compound	symmetry	functional	unscreened plasma energy of free electrons [eV]	least unscreened plasma energy over polarisations [eV]	lowest plasmon [eV]	plasmonic quality −ε1/ε2 at 633 nm	sunlight absorbed by an opaque piece [%]	daylight through a 10 nm film [%]
orthorhombic SrPd3Ga5	Cmcm	r2SCAN meta-GGA	4.37	2.75	13.17	0.63	34	34